Crystal & Space group & Case & Theory & Remark & Result \\
\hline
Ru & P63/mmc & Mo-O pair (Mo on Ru's site and interstitial O), 96-site supercell & PBEsol on rescaled r2SCAN geometries & not checked against measurements & binding energy (of the most stable configuration found, positive if they attract) 0.483 eV \\
non-crystalline In-Ga oxide of metal composition In:Ga = 1:1 & - & O atom (bonded to 3 In; 3.03 Å from the defect) at an O vacancy holding two H (charge 0; as two H on metals; the missing O was bonded to 2 In and 2 Ga; nearest metals Ga at 2.2 Å, Ga at 2.2 Å, In at 2.3 Å, In at 2.8 Å and In at 3.4 Å) & r2SCAN meta-GGA & not checked against measurements; a learned potential made the glass; with the core hole its sign may differ & initial-state O 1s binding-energy shift (relative to its element's mean in the defect-free film) -0.51 eV; initial-state O 1s binding-energy shift (relative to the same atom without the defect) -0.15 eV \\
bare hexagonal La2O3(0001) & - & Cl atom (bonded to 3 La of the surface) of reacted Si2Cl6 (split into Cl4Si2 (on La and O) and 2 × Cl (on La)), coverage 0.83 per nm² & r2SCAN on r2SCAN+rVV10 geometries & other products may be lower & Bader charge of Cl (ground state) -0.78 e \\
low-density non-crystalline InGaZnO4 (mass density 5.24 g/cm³) & - & O atom (bonded to 1 Ga and 2 Zn; 3.24 Å from the defect) at an O vacancy with one H 3.1 Å away (charge -1; as H on metal; the missing O was bonded to 1 In, 2 Ga and 1 Zn; the metals nearest to the vacant site are Zn at 1.6 Å, In at 2.0 Å, Ga at 2.3 Å, In at 3.2 Å and Ga at 3.4 Å) & r2SCAN meta-GGA & such values missed their lab check; a learned potential made the glass; it may ionize in a larger cell; metals trap two of the electrons, and in HSE06 such forms are almost never as stable as charge +1 & quadrupole coupling C_Q of ¹⁷O 3.89 MHz; field-gradient asymmetry η 0.39 \\
TaAl3 & I4/mmm, #139 & D022 structure, [100] tensile loading, all other stress components relaxed to zero & RPBE & not checked against measurements; in r2SCAN an instability sets in before the peak & engineering tensile strain at the peak stress 13.8 % \\
monoclinic As2Se3 & P21/c & Sr on As's site, on the 4e site with 3 Se neighbours at a mean 2.42 Å & r2SCAN+rVV10 with HSE06 band edges & a charge may not be stable; this method missed its lab check & transition level above valence band (+3/+1) 0.06 eV; transition level below conduction band (+3/+1) 1.94 eV; transition level above valence band (+1/-1) 0.79 eV; transition level below conduction band (+1/-1) 1.21 eV \\
In at the coincidence interface of Rh(111) with β-Si3N4(0001) & - & substituting for Rh 3.2 Å from the interface plane, one solute atom per 1.56 nm², matched at 25:3 surface cells, rotated by 30°, Si3N4 strained by 2% and 2% & r2SCAN meta-GGA & not checked against measurements; an idealized interface, with no sites tried inside the Si3N4 & segregation energy from a substitutional site in bulk Rh (negative if bound) -0.47 eV \\
third transition state (TS3) in the aqueous cleavage of the Zr-O bond of Zr(OH)3-OZr(OH)3, a cluster model of ZrO2, by F⁻ & - & 2 further explicit waters, etchant at 1 mol/L, a path on which the metal first binds the new group; at this point: Zr-O breaks & ωB97M-V/SMD//B3LYP-D4 & - & Zr-O Wiberg bond order (bond to the leaving group) 0.05; intrinsic atomic orbital charge on the central Zr 1.78 e; intrinsic atomic orbital charge on the leaving O -0.89 e \\
dissociation of adsorbed CH3CH2CH into adsorbed CH3CH2C and H on Ir(100) & - & - & harmonic transition-state theory on rev-vdW-DF2 & this method missed its lab check on barriers & log10 of the forward rate constant in s⁻¹ (200 °C) 12.6; log10 of the forward rate constant in s⁻¹ (300 °C) 12.6; log10 of the forward rate constant in s⁻¹ (400 °C) 12.7; log10 of the backward rate constant in s⁻¹ (300 °C, per site at unit coverages) 4.3 \\
Li and Ti co-doped wurtzite AlN (8.33% and 16.7% of cation sites, respectively) & - & stress-free, single Al36Ti8Li4N48 special quasirandom structure, lowest-barrier path found without constraints for polarization reversal in 48 formula units & r2SCAN+rVV10 & not checked against measurements & switching barrier 65.8 meV per formula unit \\
gas-phase protolysis SiH(N(CH3)2)(NH2)2 + NH3 → Si(N(CH3)2)(NH2)3 + H2 & - & - & PW6B95-D3(BJ)//ωB97X-D3(BJ) & the same calculation in ωB97M-V missed its lab check on activation energies & activation enthalpy at 298 K (from separated reactants, singlet path) 140.8 kJ/mol \\
Ga3AlP4 & P-43m & interstitial Mg, an ordered alloy & HSE06 hybrid DFT & a lower state may be missing; this method missed its lab check & transition level above valence band (+2/0) 1.80 eV; transition level below conduction band (+2/0) 0.49 eV \\
Ruddlesden-Popper Sr4Ti3O10 with 2 Ti replaced by Sn per 2 formula units & - & lowest arrangement found, stress-free, space group Cmce & r2SCAN+rVV10 & not checked against measurements; the Ruddlesden-Popper cell can't hold tilts that may lower it; functionals give different space groups & largest displacement of O from its ideal site 0.48 Å \\
p(2×1)-O/W(110) (0.5 ML, threefold hollow) & - & adsorbed product of the step ZnEt2 → ZnEt* + Et*, surface concentration Γ = 0.88 nm⁻² & r2SCAN on r2SCAN+rVV10 geometries & the product may have lower forms & work function with the adsorbate 4.71 eV \\
Ga vacancy with added H near the interface of Si3N4 on the polar faces of Al0.25Ga0.75N & - & Al0.25Ga0.75N side of interface 1 with Si3N4 (Al0.25Ga0.75N(0001), metal polarity), distance 3.2 Å & r2SCAN meta-GGA & one site in one model; not checked against measurements & binding energy (positive if bound) relative to a free H atom (charge 0 before and after) 4.76 eV; binding energy (positive if bound) relative to a free H atom (charge -1 before and after) 4.89 eV; binding energy (positive if bound) relative to a free H atom (charge -2 before and after) 4.92 eV; binding energy (positive if bound) relative to a free H atom (Fermi level at mid-gap of Al0.25Ga0.75N) 4.92 eV; binding energy (positive if bound) relative to a free H atom (Fermi level at the CBM of Al0.25Ga0.75N) 3.92 eV \\
α-Al2O3 & R-3c & Ga on Al's site next to Ge on Al's site, charge 0, spin 1/2, about C3 symmetry, nucleus: O with 3 Al at 1.83 to 1.96 Å and 1 Ge at 1.97 Å, 1.97 Å from the atom with the most spin, mean of 3 alike & HSE06 hybrid DFT & this charge is never the stable one & net p spin on the atom (in its PAW sphere) 0.094 electrons \\
TiN & Fm-3m, #225 & ordered alloy with Si on 1 of 8 Ti sites, neutral Ti7SiN8 cell of symmetry Fm-3m, in tension along [100], other stresses relaxed & DFT (PBEsol) & - & true tensile stress (at 12.5% tensile strain) 32.8 GPa; true tensile stress (at 15% tensile strain) 29.7 GPa \\
the gas-phase silylation HfCl4 + Si2Cl6 → Hf(SiCl3)Cl3 + SiCl4 & - & - & transition-state theory with Eckart tunneling on ωB97M-V//ωB97X-D3(BJ) & not checked against measurements & log10 of the rate constant in cm³ molecule⁻¹ s⁻¹ (100 °C, high-pressure limit) -41.0; log10 of the rate constant in cm³ molecule⁻¹ s⁻¹ (200 °C, high-pressure limit) -35.5; log10 of the rate constant in cm³ molecule⁻¹ s⁻¹ (300 °C, high-pressure limit) -31.9; log10 of the rate constant in cm³ molecule⁻¹ s⁻¹ (400 °C, high-pressure limit) -29.4 \\
baddeleyite (ZrO2) & - & Ga_Zr–Ti_Zr center, charge 0, spin 1/2, about C1 symmetry, nucleus: Zr with 7 O at 2.05 to 2.23 Å, 2.15 Å from the atom with the most spin & HSE06 hybrid DFT & hardly checked against measurements for such a metal; a lower, rearranged state exists; the isotropic part is numerically unsure by about 3 MHz; the isotropic part lacks core polarization & principal ⁹¹Zr hyperfine value (smallest in size) 11.3 MHz; principal ⁹¹Zr hyperfine value (middle in size) 11.7 MHz; principal ⁹¹Zr hyperfine value (largest in size) 12.3 MHz \\
Ca-doped tetragonal (P42/nmc) HfO2 with Ca on 6.25% of cation sites and compensating vacancies on 3.12% of O sites & - & on a (001) polar-phase template at +2% epitaxial strain, in its own energetically favored orientation, one Hf30Ca2O62 quasirandom configuration & DFT (PBEsol) & the same calculation in r2SCAN+rVV10 missed its lab check; the tetragonal cell is distorted, and is tetragonal only on average & energy relative to the polar Pca21 film 5.7 meV per formula unit \\
the first intermediate in the aqueous cleavage of the W-N bond of WO2(OH)-NHWO2OH (a cluster model of the oxidised surface of a nitride of W) by H3PO4 & - & 3 further explicit waters, etchant at 1 mol/L, a path on which the metal first binds the new group; at this point: with the bond whole and a new group other than water on the metal & B3LYP-D4/C-PCM & - & W-N distance (bond to the leaving group) 2.192 Å \\
gas-phase protolysis Sc(Me-amd)3 + HCl → Sc(Me-amd)2Cl + HMe-amd & - & HMe-amd: N,N'-dimethylacetamidine, Me-amd: N,N'-dimethylacetamidinate & PW6B95-D3(BJ)//ωB97X-D3(BJ) & the same calculation in ωB97M-V missed its lab check on transition metals' reaction enthalpies & reaction enthalpy at 298 K -50.5 kJ/mol \\
wurtzite AlN & - & Li_Al–S_N center, charge +1, spin 1, about Cs symmetry, nucleus: S with 3 Al at 2.22 to 2.25 Å and 1 Li at 2.27 Å, part of the defect, 3.03 Å from the atom with the most spin & HSE06 hybrid DFT & the isotropic part lacks core polarization & isotropic ³³S hyperfine coupling a 26.2 MHz; axial ³³S hyperfine coupling b (A∥ = a + 2b) 4.60 MHz \\
otherwise H-terminated Si(001)-2×1 & - & band of the Ge-Si stretch of SiH3 bonded to Ge (one mode per cell) at the reacting site after the step SiH3Cl(g) → SiH3* + Cl* (at the two atoms of one dimer (bare Ge and bare Ge)), 2.4 nm² surface cell & DFT (PBEsol) & the product may have lower forms & mean length of the stretching bonds 2.381 Å \\
O vacancy with added NH near the interface of amorphous HfO2 on amorphous In2O3 & - & a-In2O3 side of interface 1, d = 0.6 Å & HSE06 hybrid DFT & one site in one model; the passivant doesn't stay bonded at the defect; the defect moves or rebonds away from this site; this method missed its lab check & isotropic N-14 hyperfine coupling of the atom with the most spin (charge state +5) 40.9 MHz \\
rhombohedral LaAlO3 & R-3c & Ca on La's site next to a vacancy of O, charge +1, atom: Ca with 11 O at 2.44 to 2.87 Å and 2 Al at 3.12 to 3.13 Å, part of the defect & HSE06 ΔSCF on r2SCAN geometries & such values missed their lab check, which had only other elements & core-level Ca 2p binding-energy shift (relative to Ca on La's site at charge -1) 0.22 eV \\
the aqueous cleavage of the Si-Si bond of Si(SiH3)(OH)2-SiH3 (a cluster model of silicon) by F⁻ & - & 2 further explicit waters, etchant at 1 mol/L, associative path & ωB97M-V/SMD//B3LYP-D4 & this method missed its lab check & Gibbs energy of the reactant complex relative to the separated reactants (25 °C) 1.0 kJ/mol; Gibbs energy of the first transition state relative to the separated reactants (Si-F forms, 25 °C) 28.5 kJ/mol; Gibbs energy of the first intermediate relative to the separated reactants (adduct, 25 °C) 12.4 kJ/mol; Gibbs energy of the second transition state relative to the separated reactants (Si-Si breaks, 25 °C) 25.7 kJ/mol; Gibbs energy of the second intermediate relative to the separated reactants (with the bond broken and a new group on the center, 25 °C) 6.4 kJ/mol; Gibbs energy of the third transition state relative to the separated reactants (H transfer, 25 °C) 8.0 kJ/mol \\
aqueous [Hf(C6H5O)(OH)(H2O)6]²⁺ & - & dodecahedral, singlet, ligand bound by 1 phenolic O; ligand, in any protonation state: phenolate & ωB97M-V/SMD//B3LYP-D4 with no outer waters & - & HOMO energy -8.568 eV; LUMO energy (may be a diffuse state) 0.406 eV; continuum solvation energy -902.9 kJ/mol; dipole moment (about the center of mass) 15.10 D \\
isolated Cu adatom on Al(111) whose top layer contains Ni at a fraction of 1/4 & - & - & transition-state theory on RPBE & not checked against measurements; the adatom is only metastable, as it can enter the surface; the search for paths was incomplete; a lower route may have been missed; a lower site may have been missed; the adatom is metastable, as it's lower once it enters or rearranges the surface; the clean slab's structure differs between functionals; the added element's arrangement is assumed; the prefactor is assumed, and may be tenfold off & rate per path of hopping in the easiest direction (25 °C) 3.9e-14 s⁻¹; rate per path of hopping in the easiest direction (100 °C) 9e-09 s⁻¹; rate per path of hopping in the easiest direction (250 °C) 0.013 s⁻¹; rate per path of hopping in the easiest direction (400 °C) 35 s⁻¹ \\
hydroxylated m-HfO2(001) slab with 7.6 bridge-bonded OH per nm² of surface & - & surface Hf atom (bonded to 6 O, and to F of the adsorbate; 1.0 Å below the adsorbate-free surface's top heavy atom; Hf-O 2.00 to 2.36 Å, Hf-adsorbate F 1.97 Å) beside reacted NF3 (split into NO (with O from the slab, on O) and 3 × F (on Hf)), surface concentration Γ = 0.95 nm⁻² & PBEsol ΔSCF on r2SCAN+rVV10 geometries & its lab check passed, but had no case like this; other products may be lower; less sure for a transition metal in a compound & core-level Hf 4f7/2 binding-energy shift (relative to the substrate's own line) -0.11 eV \\
non-crystalline In-Ga oxide of metal composition In:Ga = 3:1 & - & O atom (bonded to 4 In; 3.25 Å from the defect) at two interstitial H from a split H2 (charge 0; as one H on metal and a hydroxyl; the metals nearest to either H are In at 1.9 Å, In at 2.4 Å, Ga at 2.4 Å, In at 2.5 Å and In at 2.9 Å) & LAK on r2SCAN geometries & such values missed their lab check; a learned potential made the glass & quadrupole coupling C_Q of ¹⁷O 2.27 MHz \\
α-cristobalite SiO2(101) with 4.9 single silanols per nm² & - & band of the O-H stretch of weakly hydrogen-bonded OH bonded to Si (the lower in wavenumber of 2 such; 3 modes per cell) at the reacting site before the step O-SiMe3* + AlCl3 → O-AlCl2* + SiMe3Cl (earlier: SiMe3(NMe2) binds at O-H and loses NMe2 as HNMe2), 1.6 nm² cell & r2SCAN+rVV10 & not checked against measurements & infrared intensity (per cell, field normal to the surface) 51 km/mol \\